Task: estimate the r2SCAN result for ZnGa2 in I4/mmm.
Answer: width of the photon-energy range with hyperbolic dispersion 0.00 eV and average interband ε₂ between 800 and 2500 nm 58

Q: What does r2SCAN give for Ba2Pt4In3 in Cmce?
A: The width of the photon-energy range with hyperbolic dispersion is 0.00 eV and the average interband ε₂ between 800 and 2500 nm is 43.

Q: What does r2SCAN give for Zr4CuGe in I422?
A: The width of the photon-energy range with hyperbolic dispersion is 0.00 eV and the average interband ε₂ between 800 and 2500 nm is 42.

Task: estimate the r2SCAN result for TiNb2Au in P4mm.
Answer: width of the photon-energy range with hyperbolic dispersion 0.00 eV and average interband ε₂ between 800 and 2500 nm 56

Q: What does r2SCAN give for Mg4PdAu3 in R-3m?
A: The width of the photon-energy range with hyperbolic dispersion is 0.00 eV and the average interband ε₂ between 800 and 2500 nm is 32.

Task: estimate the r2SCAN result for SrPd4In2 in I4/mcm.
Answer: width of the photon-energy range with hyperbolic dispersion 0.00 eV and average interband ε₂ between 800 and 2500 nm 26

Q: What does r2SCAN give for Ni3Pd2Ga8 in Cmmm?
A: The width of the photon-energy range with hyperbolic dispersion is 0.00 eV and the average interband ε₂ between 800 and 2500 nm is 37.

Q: What does r2SCAN give for Y5Pd4Pt in P4/mmm?
A: The width of the photon-energy range with hyperbolic dispersion is 0.00 eV and the average interband ε₂ between 800 and 2500 nm is 6.2.

Task: estimate the r2SCAN result for Mg2PdPt in Cmmm.
Answer: width of the photon-energy range with hyperbolic dispersion 0.00 eV and average interband ε₂ between 800 and 2500 nm 26

Q: What does r2SCAN give for Ba2Sr2Zn3 in R-3m?
A: The width of the photon-energy range with hyperbolic dispersion is 0.00 eV and the average interband ε₂ between 800 and 2500 nm is 31.

Task: estimate the r2SCAN result for SrNiPd2Ga4 in R-3m.
Answer: width of the photon-energy range with hyperbolic dispersion 0.00 eV and average interband ε₂ between 800 and 2500 nm 29

Task: estimate the r2SCAN result for NiIr2Zn in Cm.
Answer: width of the photon-energy range with hyperbolic dispersion 0.00 eV and average interband ε₂ between 800 and 2500 nm 65

Task: estimate the r2SCAN result for InGa3Al in C2/m.
Answer: width of the photon-energy range with hyperbolic dispersion 0.00 eV and average interband ε₂ between 800 and 2500 nm 101

Q: What does r2SCAN give for BaAu2ZnIn in I-4m2?
A: The width of the photon-energy range with hyperbolic dispersion is 0.00 eV and the average interband ε₂ between 800 and 2500 nm is 29.

Task: estimate the r2SCAN result for LaPd3Ge2 in P63/mmc.
Answer: width of the photon-energy range with hyperbolic dispersion 0.00 eV and average interband ε₂ between 800 and 2500 nm 30

Task: estimate the r2SCAN result for ZrNb2 in P63/mmc.
Answer: width of the photon-energy range with hyperbolic dispersion 0.00 eV and average interband ε₂ between 800 and 2500 nm 54

Q: What does r2SCAN give for ErHg2 in P6/mmm?
A: The width of the photon-energy range with hyperbolic dispersion is 0.00 eV and the average interband ε₂ between 800 and 2500 nm is 20.

Task: estimate the r2SCAN result for CaPt2Si2 in I4/mmm.
Answer: width of the photon-energy range with hyperbolic dispersion 0.00 eV and average interband ε₂ between 800 and 2500 nm 34

Q: What does r2SCAN give for Ba2Au3Sn4Sb in P-4m2?
A: The width of the photon-energy range with hyperbolic dispersion is 0.00 eV and the average interband ε₂ between 800 and 2500 nm is 32.

Task: estimate the r2SCAN result for BaIrPdGe2 in I-4m2.
Answer: width of the photon-energy range with hyperbolic dispersion 0.00 eV and average interband ε₂ between 800 and 2500 nm 24

Q: What does r2SCAN give for Ca2In5Bi in Pbam?
A: The width of the photon-energy range with hyperbolic dispersion is 0.00 eV and the average interband ε₂ between 800 and 2500 nm is 57.

Q: What does r2SCAN give for Mg3In4Al in I4/mmm?
A: The width of the photon-energy range with hyperbolic dispersion is 0.00 eV and the average interband ε₂ between 800 and 2500 nm is 55.

Q: What does r2SCAN give for Sc4Pt2In in P63/mmc?
A: The width of the photon-energy range with hyperbolic dispersion is 0.00 eV and the average interband ε₂ between 800 and 2500 nm is 44.

Q: What does r2SCAN give for SrLaY2Ru in P4/mmm?
A: The width of the photon-energy range with hyperbolic dispersion is 0.00 eV and the average interband ε₂ between 800 and 2500 nm is 31.

Task: estimate the r2SCAN result for Y4CPS2 in P2/m.
Answer: width of the photon-energy range with hyperbolic dispersion 0.00 eV and average interband ε₂ between 800 and 2500 nm 0.89

Task: estimate the r2SCAN result for BaLa3Ru in C2/m.
Answer: width of the photon-energy range with hyperbolic dispersion 0.00 eV and average interband ε₂ between 800 and 2500 nm 35

Task: estimate the r2SCAN result for La2NiPd in Amm2.
Answer: width of the photon-energy range with hyperbolic dispersion 0.00 eV and average interband ε₂ between 800 and 2500 nm 23

Task: estimate the r2SCAN result for CaMg2Au in Cmcm.
Answer: width of the photon-energy range with hyperbolic dispersion 0.00 eV and average interband ε₂ between 800 and 2500 nm 38

Q: What does r2SCAN give for Sc6RhAl5 in Cmmm?
A: The width of the photon-energy range with hyperbolic dispersion is 0.00 eV and the average interband ε₂ between 800 and 2500 nm is 36.

Q: What does r2SCAN give for ZrTaAl in Imma?
A: The width of the photon-energy range with hyperbolic dispersion is 0.00 eV and the average interband ε₂ between 800 and 2500 nm is 42.

Q: What does r2SCAN give for LaPd2InGa2 in P-3m1?
A: The width of the photon-energy range with hyperbolic dispersion is 0.00 eV and the average interband ε₂ between 800 and 2500 nm is 28.

Task: estimate the r2SCAN result for V2FeRh3 in Cmmm.
Answer: width of the photon-energy range with hyperbolic dispersion 0.00 eV and average interband ε₂ between 800 and 2500 nm 46